[harmonic transition-state theory on r²SCAN+rVV10//rev-vdW-DF2] dissociation step *CHCCHCH(C)O → *CHCCH + *CCHO on the (111) facet of Mo (remark: the same calculation in rev-vdW-DF2 missed its lab check on barriers): base-10 logarithm of the forward reaction rate constant in s⁻¹ at 200 °C = 7.7, base-10 logarithm of the forward reaction rate constant in s⁻¹ at 300 °C = 8.7, base-10 logarithm of the forward reaction rate constant in s⁻¹ at 400 °C = 9.4, log10 kb (s⁻¹ per site, unit coverages) at 300 °C = 0.5
[HSE06 on r²SCAN geometries] am-InGaZnO4, O atom (bonded to 1 In, 1 Ga and 2 Zn at 1.86 to 2.38 Å), undefected host, quenched structure no. 7 (remark: such values missed their lab check; a learned potential made the glass): ¹⁷O quadrupolar coupling constant C_Q = 3.98 MHz
[r²SCAN-D4//ωB97X-D3(BJ)] gaseous TeMeCl, name: chloro(methyl)tellurium (remark: not checked against measurements): vertical ionization energy = 8.22 eV, adiabatic IE = 8.18 eV, vertical electron affinity = 0.48 eV, EA_ad = 1.59 eV, vertical electron detachment energy of the anion = 2.47 eV
[B3LYP-D4/C-PCM] intermediate in the aqueous cleavage of the Si-As bond of SiH2(OH)-AsH2 (a cluster model of arsenic-doped silicon) by water, 3 further explicit waters, in pure water, direct path with no adduct; at this point: with the bond broken and a new group on the center: Si-As bond distance (bond to the leaving group) = 4.341 Å
[harmonic transition-state theory on rev-vdW-DF2] reaction Ru(EtCp)(dmpd)* + H* → Ru(EtCp)* + Hdmpd* on Ru(0001) precovered with 5.0 H per nm², 1.59 nm² cell, Hdmpd: 2,4-dimethyl-1,3-pentadiene, dmpd: 2,4-dimethylpentadienyl (remark: this method missed its lab check on clean surfaces' barriers; the barrier may be too high, as the path starts above the reactants' lowest state; the search may have missed a lower arrangement of the layer; the barrier may be too low, as DFT didn't follow the whole path; DFT didn't follow the whole path; may be too fast, as any rise to the separated fragments isn't counted): log10(kf/s⁻¹) at 200 °C, per site at unit coverages = 0.1, log10(kf/s⁻¹) at 300 °C, per site at unit coverages = 2.4, log10(kf/s⁻¹) at 400 °C, per site at unit coverages = 4.0
[r2SCAN meta-GGA] Ga2O3 (C2/m), β-gallia-type structure, axes b < c < a, β = 104°, in biaxial tension in (010), equal strains in the plane, free along its normal (remark: past the first instability in r2SCAN): strain energy at 14% biaxial strain = 327.4 meV/atom, strain energy at 16% biaxial strain = 394.9 meV/atom
[BEEF-vdW on rescaled rev-vdW-DF2 geometries] Mg in place of one Ta atom 4.0 Å below the Al-terminated Al3Ta(110) surface (remark: the same calculation in rev-vdW-DF2 missed its lab check on pure metals): E_f(Mg_Ta) with respect to solid Mg and Ta = 1.68 eV
[RPBE//r²SCAN+rVV10] Cl-terminated Si(100)-(2×1) (one Cl per dimer atom), etch step (*Si)2(*SiCl)SiCl + MeOH(g) → (*Si)2(*SiCl)Si(OCH3) + HCl(g) (MeOH replacing Cl), 1.18 nm² slab model (remark: r2SCAN+rVV10 missed its lab check on barriers): E(TS) − E(adsorbed reactants) = 1.37 eV, energy of the transition state with respect to the infinitely separated reactants = 1.44 eV, backward barrier from the surface-bound products = 0.37 eV, ΔE_overall (maximum of later-state minus earlier-state energy, incl. desorption) = 1.44 eV
[r2SCAN meta-GGA] fluorine interstitial (F_i) in a-In-Ga-Zn-O with In:Ga:Zn = 1:3:6, fluoride site at q = -1, bond lengths F–In 2.11 Å, F–Zn 2.16 and 2.26 Å, Fermi level at the CBM, relative to ½F2 (remark: a learned potential made the glass; not checked against measurements; one site in one model): E^f (q = -1) = -3.24 eV
[r²SCAN+rVV10] polar Pca2₁ Hf0.5Zr0.5O2 containing Sc on 6.25% of cation sites together with compensating O-site vacancies on 1.56% of O sites, (111) layer biaxially strained by +1%, one Hf15Zr15Sc2O63 quasirandom cell, no configurational averaging: average Bader charge of Sc = 2.12 e, average Bader charge of Hf = 2.73 e, average Bader charge of Zr = 2.69 e, average Bader charge of O = -1.36 e
[PBEsol on HSE06 geometries] monoclinic HfO2 (P21/c), C on O's site, charge +3, spin 1/2, on the O site with 3 Hf at a mean 2.08 Å, about C1 symmetry, nucleus: Hf with 6 O at 2.02 to 2.28 Å and 1 C at 2.45 Å, 2.45 Å from the atom with the most spin: Voronoi spin population of the atom = 0.056 electrons
[LAK] Re3As7 (Im-3m, no. 229), DFT-r2SCAN optimised crystal structure: areal ballistic conductance for transport normal to the (001) plane = 0.178 ×10¹⁵ S/m², areal ballistic conductance for transport normal to the (110) plane = 0.176 ×10¹⁵ S/m², areal ballistic conductance for transport normal to the (111) plane = 0.178 ×10¹⁵ S/m²
[LAK on r²SCAN geometries] amorphous In-Ga-Zn oxide (In:Ga:Zn = 5:1:3), O atom (bonded to 3 In and 1 Zn; 2.72 Å from the defect) at an O vacancy holding two H (charge +2; as one H on metal and a hydroxyl; the missing O was bonded to 3 In and 1 Zn; nearest metals In at 2.0 Å, In at 2.5 Å, In at 2.6 Å, Zn at 2.6 Å and In at 3.6 Å) (remark: such values missed their lab check; a learned potential made the glass): ¹⁷O quadrupolar coupling constant C_Q = 2.79 MHz
[CCSD(T)//ωB97X-D3(BJ)] gaseous Co(allyl)(CO), name: (allyl)(carbonyl)cobalt (remark: not checked against measurements): vertical ionization energy = 7.08 eV, adiabatic IE = 6.85 eV
[r²SCAN-D4/SMD//B3LYP-D4 with no outer waters] the aqueous conversion of [Mg(C6H4O2)(H2O)4] (octahedral, singlet, ligand bound by 2 phenolic O) to [Mg(C6H5O2)(OH)(H2O)3] (octahedral, singlet, ligand bound by 1 phenolic O and 1 phenolic OH, protonated at coordinated phenolic O), balanced by liquid water; ligand, in any protonation state: catecholate (remark: not checked against measurements): standard free energy change ΔG° at 25 °C = 27.8 kJ mol⁻¹
[ωB97X-D3(BJ)] the gas-phase reaction Al(CH3)3 + Si(OOH)(OSiH3)3 → Al(OOSi(OSiH3)3)(CH3)2 + CH4, second reactant: a molecular model of a hydroperoxide; surface modeled: silica (remark: the new group bends back onto the metal, which a surface may not allow): length of the newly formed Al–O bond in the first product = 1.83 Å, BO_Mayer(Al–O) of the new bond in product 1 = 0.77, net atomic charge of Al in the first product by Hirshfeld partitioning = 0.51 e
[PBEsol on rescaled r²SCAN geometries] Ir (Fm-3m, no. 225), free-standing 0.68 nm thick (110) film, 5 atomic layers thick, top surface covered by an ordered chlorine overlayer at 9.5 atoms nm⁻², T = 300 K, current ∥ [1-10] (remark: not checked against measurements; functionals differ widely on its moments; the adsorbed atoms are so close that they probably repel and overlap): conductance per unit width in the ballistic limit (Fermi energy shifted by -0.2 eV) = 11.6 G₀/nm, conductance per unit width in the ballistic limit (Fermi energy shifted by -0.1 eV) = 12.9 G₀/nm, conductance per unit width in the ballistic limit (Fermi energy shifted by +0.1 eV) = 14.4 G₀/nm, conductance per unit width in the ballistic limit (Fermi energy shifted by +0.2 eV) = 12.7 G₀/nm
[r2SCAN meta-GGA] Cu (Fm-3m, no. 225), H-P pair (interstitial H and P on Cu's site), 3.16 Å pair in a 108-site cell, 3 host atoms common to both first shells, H–Cu coordination number 6: off-centre shift of phosphorus relative to its lattice site = 0.06 Å
[LAK on r²SCAN geometries] amorphous In-Zn-O with In:Zn = 5:1, In atom (bonded to 6 O; 3.91 Å from the defect) at interstitial H (charge -1; as a hydroxyl; nearest metals In at 2.6 Å, In at 2.7 Å, In at 2.8 Å, In at 2.9 Å and In at 2.9 Å) (remark: such values missed their lab check, which had only other elements; a learned potential made the glass; it may ionize in a larger cell; metals trap two of the electrons, and in HSE06 such forms are almost never as stable as charge +1; includes a lasting rearrangement of the glass): indium-115 quadrupolar coupling C_Q = 331 MHz
[CCSD(T)//ωB97X-D3(BJ)] dissociative (e,2e) reaction of gas-phase TaHCl4 leading to neutral TaHCl3 and the Cl⁺ ion (remark: not checked against measurements): 0 K thermochemical limit for the reaction = 16.85 eV
[PBE0-D3(BJ)//ωB97X-D3(BJ)] dissociative (e,2e) reaction of gas-phase N2H leading to neutral N2 and the H⁺ ion, parent molecule: diazenyl radical (remark: not checked against measurements; the neutral has a lower form): 0 K thermochemical limit for the reaction = 13.54 eV
[rev-vdW-DF2] the reaction CoI2* → CoI* + I* on Co/Si-terminated CoSi(100) (remark: this method puts whole depositions too far uphill): reaction energy with each species adsorbed separately = 0.61 eV
[B2GP-PLYP-D3(BJ)//ωB97X-D3(BJ)] gas-phase ion-pair formation e⁻ + ZnCl2(NCMe) → ZnCl2⁻ + MeCN⁺ + e⁻, NCMe: acetonitrile (remark: not checked against measurements): 0 K thermochemical limit for the reaction = 11.63 eV
[HSE06 ΔSCF on r²SCAN+rVV10 geometries] dehydrated a-SiO2 (strained, exposed Si sites, 1.4 free OH nm⁻²), surface O atom (bonded to 3 Si; 3.6 Å below the adsorbate-free surface's top heavy atom) beside intact adsorbed BF3, adsorbed at a surface density of 0.69 × 10¹⁴ per cm² (remark: its lab check passed, but had no case like this; one small patch, and a learned potential made the glass; the surface is metastable, as it has a lower form; at best metastable, as a reacted form is lower): O 1s binding energy (referenced to the vacuum level of the adsorbate-free surface, calibrated to one measured line) = 539.38 eV, O 1s relative binding energy (substrate line set to zero) = 1.22 eV
[r²SCAN-D4//ωB97X-D3(BJ)] gas-phase dissociative ionization e⁻ + TiPhCl3 → TiCl3⁺ + Ph + 2 e⁻ (remark: not checked against measurements): 0 K thermochemical limit for the reaction = 11.38 eV
[r²SCAN+rVV10] wz-AlN:B,Gd with 4.17% B and 4.17% Gd as percentages of all cation sites, relaxed lattice parameters and positions (zero stress), one Al44B2Gd2N48 SQS, no configurational averaging: mean Z*⊥(Al), perpendicular to c = 2.55 e, mean Z*∥(Al), parallel to c = 2.71 e, mean Z*⊥(B), perpendicular to c = 2.46 e, mean Z*∥(B), parallel to c = 2.28 e, mean Z*⊥(Gd), perpendicular to c = 3.15 e, mean Z*∥(Gd), parallel to c = 3.23 e
[LAK on r²SCAN geometries] F-43m GaAs host with tellurium incorporated at 1.56% of the arsenic lattice positions (3.4×10²⁰ cm⁻³), neutral dopants arranged periodically, fixed undoped r2SCAN cell, without spin-orbit interaction (remark: not checked against measurements): rigid-band EF − E_CBM of the pure host at equal electron concentration = 0.479 eV, density of states at the Fermi energy for a rigid-band model of the pristine host with equal electron density = 2.5e+21 per eV per cm³
[r²SCAN+rVV10] ZrO2:Sr,W (3.12 and 3.12 cat%, respectively) in the monoclinic P21/c phase, relaxed lattice parameters and positions (zero stress), one Zr30SrWO64 SQS, no configurational averaging: tr(ε^S)/3 (static, relative) = 20.7, minimum principal static dielectric constant (clamped, constant strain) = 16.7, middle eigenvalue of the static dielectric tensor at fixed strain = 21.8, highest principal static k value at fixed strain = 23.5
[ωB97X-D3(BJ)] gaseous SiCl3(NCO)⁻, doublet, anion of: trichloro(isocyanato)silane: E_ZPE = 0.487 eV, highest ν_harm = 2379 1/cm
[HSE06 on r²SCAN geometries] amorphous 1:3:2 indium-gallium-zinc oxide, O atom (bonded to 2 In and 1 Ga; 3.25 Å from the defect) at interstitial H (charge -1; as H on metal; nearest metals Zn at 1.7 Å, In at 1.8 Å, Ga at 2.8 Å, In at 3.2 Å and Zn at 3.2 Å) (remark: such values missed their lab check; a learned potential made the glass; the structure isn't a minimum in HSE06; usually not the lowest form at this charge): ¹⁷O quadrupolar coupling constant C_Q = 6.03 MHz
[r²SCAN+rVV10] bulk LiF (Fm-3m), etch reaction LiF(s) + HCOOH(g) → Li(HCOO)(g) + HF(g): ΔE_overall per atom removed = 2.58 eV
[PBEsol on r²SCAN geometries] InN (P63mc, no. 186), C on N's site at the inversion domain boundary of the type IDB* on (10-10), q = -1 (remark: not checked against measurements): E_seg at the site nearest the fault plane, negative for binding = 0.140 eV, E_seg at the most stable site near the fault, negative for binding = -0.034 eV